First-principles data

We ran rev-vdW-DF2 on the reaction Ru(acac)3* → Ru(CH3C(O)CC(CH3)O)(acac)2* + H* on Al-terminated RuAl(100) precovered with 1.9 CH3CH(CH2)CH3 per nm² (1.61 nm² cell, acac: acetylacetonate) (remark: this method missed its lab check on clean surfaces' barriers; any barrier to entering the layer is left out) and found that its energy of the transition state relative to the gas-phase reactant is -1.40 eV. When a missing Al atom (v$_{Al}$) in aluminum arsenide (total spin moment of 1 μB in the -2 charge state and 0 μB in the -3 charge state) is calculated with DD-r2SCAN, the mass-weighted displacement ΔQ between the charge states (-2/-3) is 3.29 amu^½ Å and the largest displacement of an atom between the charge states (-2/-3) is 0.29 Å. We ran r2SCAN+rVV10 on the reaction Ta(NMe2)5 → Ta(NMe2)4* + NMe2* (dissociative adsorption) on bare Pt(111) (1.07 nm² cell) (remark: crowded by its periodic images; its electronic state is in doubt; the saddle covers only a later part of the step; the saddle may be that of another motion) and found that its zero-point correction to the activation barrier (from an intermediate) is -0.02 eV and its zero-point correction to the transition-state energy (relative to the separated reactants) is -0.06 eV. We ran hybrid DFT (HSE06) on N on the O site complexed with Li in an interstitial position (N$_{O}$–Li$_{i}$) in β-gallium oxide (charge +1, spin 1/2, on the O site with 3 Ga at a mean 1.87 Å, about C1 symmetry, nucleus: Ga with 5 O at 1.94 to 2.13 Å and 1 N at 1.95 Å, 1.95 Å from the atom with the most spin) (remark: the isotropic part lacks core polarization) and found that its isotropic ⁶⁹Ga hyperfine coupling a is -118 MHz and its axial ⁶⁹Ga hyperfine coupling b (A∥ = a + 2b) is 2.08 MHz. We ran DFT (r2SCAN) on an N vacancy near the interface of a SiO$_2$ layer on the polar faces of Al$_{0.25}$Ga$_{0.75}$N (0.7 Å into the Al0.25Ga0.75N from interface 2, the N face, (000-1), of Al0.25Ga0.75N against SiO2, at a site bonded to 1 Al + 2 Ga + 1 Si) (remark: one site in one model; the defect moves or rebonds away from this site; the same calculation in HSE06 missed its lab check) and found that its effective correlation energy U (charge 0) is 0.34 eV. We ran r2SCAN molecular dynamics on the recoil ejection of S from the surface of clean Cu(110) + 5.6 S/nm² (T = 0 K, cell area A = 0.72 nm², E$_{recoil}$ = 5.351 eV, outward and ⊥ surface, outermost S bound to 5 substrate Cu atoms, single trajectory) and found that its force pulling the S back (at 9.41 fs) is 2.44 eV/Å, its force pulling the S back (at 20.47 fs) is 3.09 eV/Å, its force pulling the S back (at 34.8 fs) is 2.13 eV/Å, its force pulling the S back (at 50.97 fs) is 1.16 eV/Å, its force pulling the S back (at 75.64 fs) is 0.58 eV/Å and its force pulling the S back (at 109.61 fs) is 0.19 eV/Å. We ran rev-vdW-DF2 on the band of the antisymmetric deformation of CH3 bonded to N (mixed with the umbrella of CH3 bonded to N; the lower in wavenumber of 2 such; 2 modes per cell) at the reacting site after the step SiMe3(NMe2) → SiMe3* + NMe2* on uncovered GaN(10-10) (1.0 nm² per periodic cell) (remark: not checked against measurements; the product may have lower forms) and found that its infrared intensity (per cell, field normal to the surface) is 1.7 km/mol. We ran PBEsol ΔSCF on r2SCAN+rVV10 geometries on a Si atom (bonded to F and 3 C) of intact adsorbed SiMe3F on Ir(111) slab with a p(2×2) array of O adatoms in threefold fcc positions (¼ monolayer) (surface coverage 0.98 nm⁻²) (remark: its lab check passed, but had no case like this; the hole is probably overscreened in this small cell) and found that its core-level Si 2p3/2 binding energy (from the Fermi level, calibrated to one measured line) is 100.95 eV. When Ag on the Y site (Ag$_{Y}$) in YAG (YAG) is calculated with r2SCAN with HSE06 band edges (remark: less sure for a partly filled d or f shell; the carriers may be the host's own; a charge may not be stable; the host's gap may be too narrow), the transition level above valence band (+2/+1) is 0.58 eV and the transition level below conduction band (+2/+1) is 5.67 eV. We ran transition-state theory with Eckart tunneling on PW6B95-D3(BJ)//ωB97X-D3(BJ) on the gas-phase reaction Rh(C2H5C5H4)(CO)2 + CH$_3$OH → Rh(CH$_3$O)(CO)$_2$ + C2H5C5H5 (EtCpH: 1-ethylcyclopentadiene) (remark: the same calculation in ωB97M-V missed its lab check on rates) and found that its log10 of the rate constant in cm³ molecule⁻¹ s⁻¹ (100 °C, high-pressure limit) is -33.1, its log10 of the rate constant in cm³ molecule⁻¹ s⁻¹ (200 °C, high-pressure limit) is -27.8, its log10 of the rate constant in cm³ molecule⁻¹ s⁻¹ (300 °C, high-pressure limit) is -24.9 and its log10 of the rate constant in cm³ molecule⁻¹ s⁻¹ (400 °C, high-pressure limit) is -23.3. We ran r2SCAN on r2SCAN+rVV10 geometries on an F atom (in BF2; bonded to B) of reacted BF3 (split into BF2 (on Hf and O) and F (on Hf)) on bare monoclinic-phase HfO$_2$ (001) substrate (surface coverage 0.95 nm⁻²) (remark: the surface is metastable, as it has a lower form; other products may be lower) and found that its Bader charge of F (ground state) is -0.83 e, its Bader charge of F (with the core hole, counting its charge) is 0.00 e and its adsorbate's gain of Bader electrons with the core hole (which overstates the charge transfer) is 0.19. When phosphorus trapped by the molybdenum vacancy in Al1 Mo3 (Pm-3n) (P coordinated by 11 Mo and 1 Al, one Al displaced from its site onto the Mo sublattice, vacancy formation energy included, P from PH$_3$ with H$_2$ as by-product, removed Mo referenced to elemental Mo) is calculated with PBEsol on rescaled r2SCAN geometries (remark: not checked against measurements), the solution energy (without zero-point energy) is 0.58 eV and the solution energy (with zero-point energy from r2SCAN) is 0.39 eV. We ran r2SCAN with semicore states on an In atom (bonded to 6 O at 2.12 to 2.36 Å) in amorphous mixed oxide of indium, gallium and zinc in the atomic proportions 5:1:3 (undefected host, quenched structure no. 5) (remark: such values missed their lab check, which had only other elements; a learned potential made the glass) and found that its quadrupole coupling C_Q of ¹¹⁵In is 122 MHz. When the step edge parallel to [1-10] between (110) terraces of silver (Fm-3m) (non-reconstructed (7 7 -1) vicinal slab, 1 ML step height, 14.2 Å terrace width) is calculated with r2SCAN+rVV10 on rescaled PBEsol geometries (remark: this method missed its lab check; not converged with the slab's thickness or the k-mesh), the step formation energy per period is 2 meV and the step formation energy per length is 0.8 meV/Å. When the reactant complex of the gas-phase abstraction Ru(CH2CHCHCH2)(PhEt) + Br → Ru(cyclo[C(CHCH3)CHCHCHCHCH])(CH2CHCHCH2) + HBr (doublet; PhEt: ethylbenzene) is calculated with PBE0-D3(BJ)//ωB97X-D3(BJ) (remark: not checked against measurements), the enthalpy at 298 K relative to the separated reactants is -124.5 kJ/mol. We ran DFT (r2SCAN) on an O atom (bonded to 1 In, 1 Ga and 1 Zn; 3.67 Å from the defect) at interstitial H (charge +1; as a hydroxyl; nearest metals Ga at 2.4 Å, Zn at 2.6 Å, In at 2.7 Å, Ga at 3.2 Å and Zn at 3.3 Å) in underdense amorphous InGaZnO$_4$ of density 4.75 g/cm³ (remark: not checked against measurements; a learned potential made the glass; includes a lasting rearrangement of the glass; without the cell's charged background, about 0.2 eV higher per unit of positive charge; with the core hole its sign may differ) and found that its initial-state O 1s binding-energy shift (relative to its element's mean in the defect-free film) is -0.35 eV and its initial-state O 1s binding-energy shift (relative to the same atom without the defect) is -0.33 eV. We ran r2SCAN ΔSCF on HSE06 geometries on an O atom (bonded to 3 Al at 1.79 to 1.82 Å; 2.4 Å from the defect's centre; 5.0 Å into the amorphous Al2O3 from the interface) at an O vacancy (charge +2; 4.2 Å into the amorphous Al2O3 from the interface) in a stack of Al$_2$O$_3$ on In$_3$GaZn$_2$O$_8$ (both amorphous) (remark: atoms' shifts narrowly missed their lab check; one small model of the interface; includes a wider rearrangement of the stack; an unsure alignment) and found that its core-level O 1s binding-energy shift (relative to the mean line inside the amorphous Al2O3 without the defect) is 1.04 eV. When NH$_2$ adsorbate on β-phase Si$_3$N$_4$(0001) with 6.0 Cl and 6.0 NH per nm² (coverage 0.67 × 10¹⁴ cm⁻², molecular state) is calculated with ωB97M-V//r2SCAN+rVV10 (remark: not checked against measurements; at best metastable, as a reacted form is lower in r2SCAN+rVV10), the adsorption energy (negative if bound) is -0.15 eV. We ran HSE06 (relaxed in HSE06) on oxygen vacancy in amorphous In–Hf–O (In:Hf = 5:1) (remark: a learned potential made the glass; probably too shallow; leaves out levels buried in the valence band; some of its traps are shallow in r2SCAN, and may ionise in a larger cell) and found that its standard deviation over sites of the filled Kohn-Sham defect level (charge 0) is 0.37 eV. We ran PBEsol ΔSCF on r2SCAN+rVV10 geometries on a C atom (bonded to 3 H and C; one of 2 alike) of intact adsorbed acetone on distorted cubic TaN(100) without adsorbates (surface coverage 0.65 nm⁻²) (remark: its lab check passed, but had no case like this; the thin slab distorts; the surface is metastable, as it has a lower form; the slab is probably too thin, so it may be 0.4 eV off) and found that its core-level C 1s binding energy (from the Fermi level, calibrated to one measured line) is 284.65 eV. We ran r2SCAN+rVV10 on an α-In2Se3-type monolayer of In2Se2Te (Se-In-Se-In-Te from the bottom) (the polar form is the one with its fourfold metal below, uniform polarization reversal at fixed lattice, starting with the fourfold metal below and sixfold above, s is the path length over all atoms) (remark: not checked against measurements; rough, as the gap is nearly or fully closed) and found that its electrostatic potential step at s = 0.38 Å (vacuum above minus below) is -0.98 V, its electrostatic potential step at s = 0.77 Å (vacuum above minus below) is -0.90 V, its electrostatic potential step at s = 1.16 Å (vacuum above minus below) is -0.79 V, its electrostatic potential step at s = 1.54 Å (vacuum above minus below) is -0.62 V, its electrostatic potential step at s = 1.93 Å (vacuum above minus below) is -0.39 V and its electrostatic potential step at s = 2.34 Å (vacuum above minus below) is -0.06 V. When F segregated to the Σ3 (112)[1-10] coherent twin STGB in body-centred cubic W (occupying W lattice sites, 1.36 solutes per nm²) is calculated with PBEsol + Landauer transport (remark: the same calculation in r2SCAN missed its lab check on pure metals' clean boundaries; may not be converged), the specific resistance added to the clean boundary's is 0.2 fΩ m², the specific resistance is 1.16 fΩ m², the mean electron reflection probability is 51.8 % and the Landauer conductance per area is 0.4445 ×10¹⁵ S/m². When the reaction Ru(hfac)2(CO)2* → Ru(hfac)(CO)2* + hfac* on Ru(0001) precovered with 0.6 hfac per nm² (1.59 nm² cell, hfac: hexafluoroacetylacetonate) is calculated with r2SCAN+rVV10//rev-vdW-DF2 (remark: the same calculation in rev-vdW-DF2 missed its lab check on clean surfaces' barriers; an adsorbed state may be short-lived; DFT didn't follow the whole path), the activation barrier from the adsorbed reactant is 1.34 eV. We ran hybrid DFT (HSE06) on As on the Si site complexed with Mg on the Si site (As$_{Si}$–Mg$_{Si}$) in 4H-silicon carbide (P6$_3$mc) (4H polytype, charge 0, spin 1/2, on the quasi-cubic site of Si and the quasi-cubic site of Si, about C1 symmetry, nucleus: Si with 4 C at 1.85 to 1.89 Å, 1.85 Å from the atom with the most spin, the higher in isotropic coupling's size of 2 such) (remark: the isotropic part lacks core polarization) and found that its isotropic ²⁹Si hyperfine coupling a is 30.3 MHz and its axial ²⁹Si hyperfine coupling b (A∥ = a + 2b) is 0.55 MHz. When polar orthorhombic (Pca21) HfO2 with Mg on 3.12% of the cation sites and Mo on 3.12% of the cation sites (stress-free, one quasi-random Hf30MgMoO64 cell, uniform polarization reversal with the polar and spacer layers swapping roles) is calculated with DFT (LDA) (remark: not checked against measurements; another path to the same state is lower), the switching barrier is 114.6 meV per formula unit. We ran hybrid DFT (HSE06) on Si on the Zr site complexed with Sr on the Zr site (Si$_{Zr}$–Sr$_{Zr}$) in monoclinic zirconia (P2$_1$/c) (charge -1, spin 1/2, about C1 symmetry, nucleus: O with 1 Si at 1.69 Å, 1 Zr at 2.18 Å and 1 Sr at 2.56 Å, 2.11 Å from the atom with the most spin) (remark: this charge is never the stable one) and found that its net p spin on the atom (in its PAW sphere) is 0.258 electrons. We ran rev-vdW-DF2//r2SCAN+rVV10 on the ligand transfer F* + BI3 → I* + BFI2, which hands I to a top Zn atom (originally bonded to 4 F and 1 O) on fluorine-passivated wurtzite ZnO(10-10) with 11.9 fluorine atoms per nm² (1.34 nm² slab cell) (remark: not checked against measurements; the surface is metastable, as it has a lower form) and found that its adsorption energy before reaction (negative if bound) is -1.16 eV, its reaction energy (from the separated reactants to the adsorbed products, before desorption) is -1.25 eV and its reaction energy (from the separated reactants to the separated products, in the surface's lowest form found) is -1.57 eV. We ran r2SCAN+rVV10 on a regular Si-Si bond near the SiO$_2$/relaxed Si$_{0.25}$Ge$_{0.75}$(001) interface (0.7 Å into the Si0.25Ge0.75 from interface 2, total charge 0, reaction: Si-Si + NH3 → Si-NH2 + H-Si) (remark: one path at one site in one model; an end point may not be fully relaxed; the path dips below its start; not checked against measurements) and found that its energy of the initial state relative to the neutral site alone and NH3 in the gas is 0.24 eV. When an In atom (bonded to 6 O; 3.15 Å from the defect) at interstitial H (charge -1; as H on metal; nearest metals Zn at 1.6 Å, In at 2.6 Å, Zn at 2.7 Å, Ga at 3.1 Å and Zn at 3.1 Å) in amorphous mixed oxide of indium, gallium and zinc in the atomic proportions 5:1:6 is calculated with HSE06 on r2SCAN geometries (remark: such values missed their lab check, which had only other elements; a learned potential made the glass; usually not the lowest form at this charge; includes a lasting rearrangement of the glass), the quadrupole coupling C_Q of ¹¹⁵In is -182 MHz. When an ordered monolayer of the alkyne C12H5F17 (Ge-H* + R-C≡CH → Ge-CH=CHR*, R = 1H,1H,2H,2H-perfluorodecyl) on Ge(111) with a full monolayer of atomic H in atop positions (molecular coverage 2.41 nm⁻², 1 per periodic cell) is calculated with rev-vdW-DF2 (remark: this kind of calculation missed its lab check; such tilts were far too large), the tilt of the tails from the surface normal is 54 degrees. We ran ωB97M-V//ωB97X-D3(BJ) on gaseous GaH2(hmds) (name: (bis(trimethylsilyl)amido)dihydridogallium) and found that its Ga 4p share of the extra electron's orbital in the relaxed anion is 63 %, its Ga 4s share of the extra electron's orbital in the relaxed anion is 15 %, its H 1s share of the extra electron's orbital in the relaxed anion is 10 %, its N 2p share of the extra electron's orbital in the relaxed anion is 5 % and its root-mean-square radius of the extra electron's orbital in the relaxed anion is 2.1 Å. We ran rev-vdW-DF2//r2SCAN+rVV10 on the etch step *OH + *OH → *O + H2O(g) (H2O forming from OH and a neighbouring OH; once the site has reacted with 2 HBr) on clean (110) surface of RuO$_2$ (1.18 nm² slab cell) (remark: not checked against measurements; its electronic state is in doubt; r2SCAN+rVV10's magnetism here may be an artefact; the initial surface may have a lower form) and found that its reaction energy (to the separated products) is 2.73 eV and its reaction energy (to the adsorbed products, before desorption) is 0.91 eV.